Calculated properties

DFT (PBEsol) run on yttrium scandium aluminum nitride (Y2ScAlN4) (I-4, #82) finished: mean clamped-ion dielectric constant = 6.523, static refractive index n(0) averaged over directions = 2.554
DFT (PBEsol) run on Zn2AgF5 (Cmcm) (remark: doubtful) finished: mean clamped-ion dielectric constant = 2.839, static refractive index n(0) averaged over directions = 1.685
DFT (PBEsol) run on LaLu7O28Si8 (P1, #1) finished: mean clamped-ion dielectric constant = 3.562, static refractive index n(0) averaged over directions = 1.887
DFT (PBEsol) run on Ag2Al2Se3Te (C2, #5) (remark: doubtful) finished: mean clamped-ion dielectric constant = 7.895, static refractive index n(0) averaged over directions = 2.810
DFT (PBEsol) run on Ge3Mg5O12Zn (P1, #1) finished: mean clamped-ion dielectric constant = 2.952, static refractive index n(0) averaged over directions = 1.718